Task: estimate the LDA result for MgSnO₂ in Imma, no. 74 (+1% [010] uniaxial strain).
Answer: energy relative to the unstrained structure 1.070 meV per atom and uniaxial stress (tension positive) 2.134 GPa

Q: What does GGA-PBEsol give for Mn6In2CN in P4/mmm (-1.5% biaxial strain in the (001) plane) (remark: doubtful)?
A: The energy relative to the unstrained structure is 8.737 meV per atom.

Q: What does PET-MAD-S 1.6 (machine-learned potential) give for CsRbPb2Sn2O7 in P3 (+1% uniaxial strain along [1-100])?
A: The energy relative to the unstrained structure is 0.221 meV per atom and the uniaxial stress (tension positive) is 0.591 GPa.

Task: estimate the r²SCAN result for SnOS in P2₁3, no. 198 (uniaxial ε_[110] = +3%, ε⊥ = 0) (remark: doubtful: it includes the strain energy of another functional's geometry).
Answer: energy relative to the unstrained structure 16.68 meV per atom

Q: What does r²SCAN give for Ba₂SrTi₃O₉ in P4/mmm, no. 123 (-1% [001] uniaxial strain)?
A: The energy relative to the unstrained structure is 1.077 meV per atom and the uniaxial stress (tension positive) is -2.809 GPa.

Task: estimate the PET-OMat-S (machine-learned potential) result for FePtPd₂Ni₄ in Pmm2, no. 25 ((010) in-plane biaxial strain of +1%, no out-of-plane cell relaxation).
Answer: energy relative to the unstrained structure 3.158 meV per atom and average of the two in-plane principal stresses (tension taken as positive) 3.854 GPa

Task: estimate the LAK result for zincblende cadmium(II) oxide ((001) biaxial strain, ε = +0.75%) (remark: doubtful: the differences between the cells may be largely numerical noise or rounding).
Answer: energy relative to the unstrained structure 1.024 meV per atom

Task: estimate the LDA result for ScGe₂SbTe₅ in P3m1, no. 156 ((0001) biaxial strain, ε = -3%).
Answer: energy relative to the unstrained structure 15.64 meV per atom and average of the two in-plane principal stresses (tension taken as positive) -3.078 GPa